Calculated properties

[rev-vdW-DF2] OH(ads) on F-precovered Mo(321) with an F areal density of 10.8 × 10^14 cm⁻², slab area 1.11 × 10⁻¹⁴ cm² per cell: shortest bond from adsorbate O to surface Mo = 2.09 Å, O-H bond length within the adsorbate = 0.98 Å